Calculated properties

r2SCAN predicts that hexagonal BaCuGa (No. 187) has a lowest zone-center optical phonon frequency (negative if imaginary) of 88.61 cm-1. r2SCAN gives tetragonal ordered CdS<sub>0.5</sub>Se<sub>0.5</sub> (No. 122) a lowest zone-center optical phonon frequency (negative if imaginary) of 46.43 cm-1. r2SCAN gives cubic Zr<sub>4</sub>CN<sub>3</sub> (No. 221) a lowest zone-center optical phonon frequency (negative if imaginary) of 205.9 cm-1. PET-OMat-S (machine-learned potential) gives trigonal Ta<sub>2</sub>Nb<sub>2</sub>CN (No. 156) (+2% biaxial strain in the (11-20) plane) a lowest zone-center optical phonon frequency (negative if imaginary) of 46.90 cm-1. Experimentally, BaFCl (P4/nmm) has a refractive index of 1.64 (tetragonal, at 589 nm). r2SCAN predicts that zhangpeishanite (BaFCl) has a lowest zone-center optical phonon frequency (negative if imaginary) of 81.85 cm-1, a direction-averaged optical dielectric constant of 2.815, a direction-averaged n(0) of 1.678 and a birefringence (n<sub>e</sub> − n<sub>o</sub>) of -0.012. HSE12s+SOC predicts that hexagonal Ti<sub>2</sub>N (No. 194) has a lowest zone-center optical phonon frequency (negative if imaginary) of -63.43 cm-1. SevenNet-0 (machine-learned potential) predicts that Pt3In2Te2 (R-3m) has a lowest zone-center optical phonon frequency (negative if imaginary) of -61.71 cm-1. PBEsol predicts that InB3As4 (Cm) has a lowest zone-center optical phonon frequency (negative if imaginary) of 40.50 cm-1. r2SCAN predicts that TiNiCo4 (F-43m) (remark: doubtful) has a lowest zone-center optical phonon frequency (negative if imaginary) of 16.35 cm-1. r2SCAN predicts that tetragonal BaHgAsH (No. 129) (-0.5% biaxial strain in the (001) plane) has a lowest zone-center optical phonon frequency (negative if imaginary) of -27.96 cm-1. r2SCAN gives hexagonal ZrO (+0.8% uniaxial strain along [1-100]) a lowest zone-center optical phonon frequency (negative if imaginary) of 189.7 cm-1. PET-MAD-S 1.6 (machine-learned potential) predicts that rhombohedral Mo<sub>2</sub>W<sub>5</sub> (No. 166) has a lowest zone-center optical phonon frequency (negative if imaginary) of 121.5 cm-1. r2SCAN predicts that tetragonal LuIn<sub>2</sub>Al (No. 123) has a lowest zone-center optical phonon frequency (negative if imaginary) of 94.97 cm-1, an e-ph resistivity at 300 K (I ∥ ab) of 11.07 micro-ohm cm, a phonon contribution to the c-axis resistivity at 300 K of 12.86 micro-ohm cm, a λ of 0.431 and an electronic mean free path at T = 300 K of 10.82 nm. PET-OMat-S (machine-learned potential) gives tetragonal ordered Ge<sub>0.5</sub>Si<sub>0.5</sub>S<sub>2</sub> (No. 82) a lowest zone-center optical phonon frequency (negative if imaginary) of 95.19 cm-1, a directionally averaged lattice thermal conductivity κ<sub>L</sub> at 300 K of 7.914 W/mK, a lattice thermal conductivity perpendicular to the c axis at 300 K of 7.579 W/mK, a lattice thermal conductivity in the c direction at 300 K of 8.583 W/mK and a Tr(κ<sub>L</sub>)/3 at 300 K with zero isotopic mass variance of 8.064 W/mK. rigid-ion Morse (force field) predicts that hexagonal Gd<sub>2</sub>O<sub>3</sub> (+1.12% shear strain between [1-100] and [0001]) has a lowest zone-center optical phonon frequency (negative if imaginary) of 88.52 cm-1. MACE-MPA-0 (machine-learned potential) predicts that trigonal PdNiAgIn<sub>2</sub> (No. 156) has a lowest zone-center optical phonon frequency (negative if imaginary) of 75.97 cm-1. r2SCAN gives monoclinic GaAlS<sub>2</sub>Se (No. 8) a lowest zone-center optical phonon frequency (negative if imaginary) of 91.95 cm-1, a direction-averaged optical dielectric constant of 5.281 and a direction-averaged n(0) of 2.298. HSE06 predicts that tetragonal MgTaN<sub>2</sub> (No. 141) has a lowest zone-center optical phonon frequency (negative if imaginary) of 117.5 cm-1. r2SCAN predicts that tetragonal LiCuGa<sub>2</sub>Se<sub>4</sub> (No. 121) has a lowest zone-center optical phonon frequency (negative if imaginary) of 71.08 cm-1. rVV10 gives ZrSnS2Te2 (P3m1) a lowest zone-center optical phonon frequency (negative if imaginary) of 21.18 cm-1. r2SCAN predicts that Ba3SrO4 (Pm-3m) (+1.5% shear strain between [110] and [001]) has a lowest zone-center optical phonon frequency (negative if imaginary) of -80.54 cm-1, a direction-averaged optical dielectric constant of 3.801 and a direction-averaged n(0) of 1.950. HSE06 gives hexagonal YSH (No. 194) (+2% biaxial strain in the (11-20) plane) a lowest zone-center optical phonon frequency (negative if imaginary) of 115.3 cm-1. EAM (force field) predicts that monoclinic Ti<sub>2</sub>TaW<sub>5</sub> (No. 12) (+4.5% biaxial strain in the (001) plane) has a lowest zone-center optical phonon frequency (negative if imaginary) of 75.93 cm-1. PBEsol predicts that Ga3AlP2Sb2 (P3m1) (+2% uniaxial strain along [11-20]) has a lowest zone-center optical phonon frequency (negative if imaginary) of 38.92 cm-1.